Simulation summary

diamond cubic Si, Os interstitial (Os_i), in its lowest form at each charge; HSE; (+1/0) charge transition level above the VBM at -1.5% hydrostatic volume change: 0.349 eV; (+1/0) charge transition level above the VBM at +1.5% hydrostatic volume change: 0.360 eV; defect level (+1/0) above Ev with -2% biaxial strain in the (001) plane, in the energetically preferred orientation: 0.311 eV; defect level (+1/0) above Ev with +2% biaxial strain in the (001) plane, in the energetically preferred orientation: 0.234 eV; defect level E(+1/0) − Ev in the most stable orientation, uniaxially stressed along [110] to -1% strain: 0.294 eV; defect level E(+1/0) − Ev in the most stable orientation, uniaxially stressed along [110] to +1% strain: 0.327 eV
free-standing ZrO2 slab (parent phase: tetragonal P42/nmc, orientation: (100), cation layers: 8), indexed on a 3.6 × 3.6 × 5.2 Å cell, with 1 × (O added as a peroxide) on each face per 37 Å² cell; r2SCAN+rVV10 (remark: not checked against measurements; it may have no barrier to the lower form; only metastable; the k-mesh can miss a band edge); electron affinity from the bulk CBM, averaged over both surfaces: 2.37 eV
rutile-structured TiO2 with Nd-for-Ti and F-for-O substitutions (1 and 1, respectively, per 8-f.u. supercell), lowest arrangement found, stress-free, space group P1, the ideal rutile cell's axes a ≤ b; r2SCAN+rVV10 (remark: this method missed its lab check; the rutile cell is partly reconstructed; the cell is polar, so this may be a frozen ferroelectric's response; undoped rutile TiO2 comes out much too soft); frequency of the soft mode polarized along a: 222 cm^-1; soft-mode frequency along the b axis: 222 cm^-1; soft-mode frequency along the c axis: 113 cm^-1; relative contribution of the soft mode to the lattice dielectric constant along a: 0.34; soft-mode fraction of the ionic dielectric tensor component ε_ion,bb: 0.36; fraction of the c-axis ionic permittivity due to the soft mode: 0.18
gas-phase reaction Al(CH3)3 + Si(NH2)(OSiH3)3 → Al(NHSi(OSiH3)3)(CH3)2 + CH4, second reactant: a molecular model of an amino group on oxide; surface modeled: silicon oxynitride; PBE0-D3(BJ)//ωB97X-D3(BJ) (remark: not checked against measurements); enthalpy barrier at 298 K with respect to the free reactants on the singlet potential energy surface: -9.3 kJ/mol
reaction TiHCpCl2* + H* → TiCpCl2* + H2* on Al-terminated γ-TiAl(110); r2SCAN+rVV10//rev-vdW-DF2 (remark: this method puts whole depositions too far uphill; the energy of spin polarization is rev-vdW-DF2's; the slab's lower magnetic state isn't used); reaction energy E_rxn, non-interacting separate adsorbates: 0.98 eV
amorphous Ga2O3, O atom (bonded to 3 Ga; 2.78 Å from the defect) at an O vacancy holding one H (charge -1; as H on metal; the missing O was bonded to 4 Ga; nearest metals Ga at 1.9 Å, Ga at 2.1 Å, Ga at 2.2 Å, Ga at 2.3 Å and Ga at 3.2 Å); LAK on r2SCAN geometries (remark: such values missed their lab check; a learned potential made the glass; metals trap two of the electrons, and in HSE06 such forms are almost never as stable as charge +1); nuclear quadrupole coupling constant C_Q of ¹⁷O: 3.70 MHz
benzaldehyde adsorbed on bare β-Mo2N(001), coverage 0.69 per nm², intact; rev-vdW-DF2 (remark: the surface is metastable, as it has a lower form); shortest C_ads–Mo_surf bond distance: 2.22 Å
the aqueous oxidation of the Si-H bond of Si(SiH3)3-H (a cluster model of silicon) by H2O2 with HF, 3 further explicit waters, etchant at 1 mol/L, its parts already together, one-step oxidation; ωB97M-V/SMD//B3LYP-D4 (remark: this method missed its lab check; B3LYP-D4 and ωB97M-V disagree, so the saddle may be misplaced; probably too high, as this functional overestimates saddles with a long O-O bond); Gibbs free energy barrier at 25 °C (largest rise from the reactants or any preceding minimum): 163.5 kJ/mol; log10(k_Eyring/s⁻¹) per bond at 25 °C with 1 mol/L pre-associated etchant: -15.9
low-density amorphous InGaZnO4 (5.53 g/cm³), O atom (bonded to 1 In, 1 Ga and 1 Zn; 3.05 Å from the defect) at interstitial H (charge -1; as H on metal; nearest metals Ga at 1.6 Å, Zn at 2.0 Å, Ga at 2.6 Å, Zn at 3.1 Å and In at 3.2 Å); HSE06 on r2SCAN geometries (remark: such values missed their lab check; a learned potential made the glass; usually not the lowest form at this charge); nuclear quadrupole coupling constant C_Q of ¹⁷O: 5.71 MHz
a-SiO2 (4.1 OH/nm²), reaction OH* + HexSH → C6H13S* + H2O (HexSH = hexanethiol), 1.45 nm² cell; r2SCAN+rVV10 (remark: one patch of a glass that a learned potential made; the slab has a lower form); interatomic distance across the newly formed Si–S bond in the relaxed product: 2.09 Å
substitutional nitrogen impurity (N_O) in an amorphous oxide of In and Zn in the atomic ratio 1:3, at an O site originally bonded to Zn at 1.92 Å, Zn at 1.96 Å, Zn at 1.99 Å, Zn at 2.02 Å, Fermi level at the conduction band minimum, against ½N2 and ½O2; r²SCAN (remark: a learned potential made the glass; not checked against measurements, and a related check on crystals missed; one site in one model); formation energy at charge +1: 4.60 eV
cubic GaP, vanadium-for-Ga substitution, neutral, 2 unpaired electrons, 1e20 defects/cm³, 300 K, relaxation-time approximation; PBEsol (partly with r2SCAN force constants) + T-matrix and Boltzmann transport (remark: the same calculation in r2SCAN missed its lab check; leaves out scattering by the defect's spin or reorientation; from a small supercell, whose images affect the defect strongly); phonon frequency at 50% cumulative lattice thermal conductivity: 1.8 THz; MFP below which phonons contribute 50% of the lattice thermal conductivity: 550 nm
2H-WSe2 [#194], C interstitial (C_i); HSE; d_min(C–Se), q = 0: 1.82 Å; d_min(C–Se), q = -1: 1.83 Å; d_min(C–Se), q = -2: 1.86 Å
bare Mo(110), reaction Mo(MeCp)(CO)2(NO) → O* + C8H7MoNO2* (Mo(MeCp)(CO)2(NO) = dicarbonyl(methylcyclopentadienyl)(nitrosyl)molybdenum) at a full inhibitor layer of acetylacetone (enol) (bound by Hacac → C5H7O2* + ½ H2; 3.3 per nm²), 1.54 nm² cell; optB88-vdW//r2SCAN+rVV10 (remark: not checked against measurements; a spectator ligand has slipped on or left its metal; the inhibitors move aside, over an unknown barrier); ΔE_rxn (separated reactants → adsorbed products): -0.92 eV
gaseous Mn(mmp)2, mmp: 1-methoxy-2-methyl-2-propoxo; ωB97M-V//PBE0-D3(BJ); ground-spin-state multiplicity: 6
adsorbed AlCl3 on Cu(111); rev-vdW-DF2; smallest bond length between Al of the adsorbate and Cu of the surface: 2.50 Å; smallest bond length between Cl of the adsorbate and Cu of the surface: 2.60 Å; maximum Al–Cl bond distance in the adsorbate: 2.20 Å
O_3≡Si• defect near the interface of SiO2 on the polar faces of 4H-SiC, 4.6 Å into the amorphous SiO2 from interface 1, the Si face, (0001), of 4H-SiC against SiO2, total charge 0, reaction: Si-H + NH3 → Si-NH2 + H2; HSE06 + transition-state theory with a kT/h prefactor (remark: one path at one site in one model; an end point may not be fully relaxed; more than one step, with one saddle converged; not checked against measurements); log10 kr (s⁻¹, ZPE-corrected, T = 125 °C): -18.0; log10 kr (s⁻¹, ZPE-corrected, T = 400 °C): -5.2
GeSi3 [#115], N-for-Ge substitution (NGe), an ordered alloy; HSE; d_min(N–Si), q = -1: 1.83 Å; magnitude of the N displacement from its lattice site for defect charge -1: 0.80 Å
wurtzite GaN [#186], Ga vacancy next to the N vacancy (VGa–VN), charge +1, spin 1/2, about C1 symmetry, nucleus: Ga with 4 N at 1.93 to 1.96 Å, 1.93 Å from the atom with the most spin; HSE; ⁶⁹Ga quadrupolar coupling constant CQ: 14.4 MHz; EFG asymmetry parameter η: 0.23; Voronoi atomic spin population ρ: -0.006 electrons; net s-electron spin within the atom's projector augmented-wave sphere: -0.006 electrons; Np↑ − Np↓ in the atom's PAW sphere: -0.012 electrons; atomic d spin population ρd (PAW sphere): 0.008 electrons
TiN(100) (clean surface), reaction RuO4 → RuO3* + O* at a full inhibitor layer of isopropanol (bound by iPrOH → C3H7O* + ½ H2; 5.0 per nm²), less one molecule per cell,, 1.78 nm² cell, gas at 10 Pa; transition-state theory on rev-vdW-DF2//r2SCAN+rVV10 (remark: not checked against measurements; from a constrained structure, not a true saddle; its electronic state is in doubt; with estimated vibrations); log10 of the reaction probability per surface collision at 250 °C: 0.0
metal-ferroelectric-metal stack of (111)-oriented Pca2_1 ZrO2 and Ir(111) electrodes at zero bias, 6 cation planes thick, fcc Ir strained to fit the film, abrupt single-domain model, polarization counted from cubic fluorite; LDA on r2SCAN+rVV10 geometries (remark: not checked against measurements); electric field across the film thickness (negative when opposing the polarisation): 1.2 MV/cm
HCl/In2O3(111) (bixbyite phase, coverage 5.1 nm⁻², clean starting surface), reaction HCl(g) → HCl(surface, split or whole), 1.78 nm² cell; RPBE//r2SCAN+rVV10 (remark: not checked against measurements; a rebuilt layer, which a real surface needn't reach); average reaction energy from zero to this coverage: -0.96 eV; average ΔE of reaction over the coverage range from 3.4 per nm² to the present coverage: -0.40 eV
rutile SnO2 [P42/mnm], vacancy of O next to a vacancy of Sn, in its lowest form at each charge; DD-r2SCAN (remark: not checked against measurements); (1-/2-) double acceptor level above the valence band: 2.63 eV; pressure coefficient of the (-1/-2) charge transition level with respect to the valence band edge: 4 meV/GPa; pressure coefficient of the (-1/-2) transition level relative to the conduction band, as depth below the CBM: 50 meV/GPa
Ta in place of one Ir atom 3.5 Å below the Si-terminated IrSi(011) surface, axes b < a < c; rev-vdW-DF2 (remark: this method missed its lab check on pure metals); Ta_Ir defect formation energy with chemical potentials from solid Ta and solid Ir: 0.70 eV